Calculated properties

With r2SCAN, we obtain for ordered Cd2Si0.5Ge0.5O4 (F-43m, no. 216) an average electron effective mass of 0.25 m_e.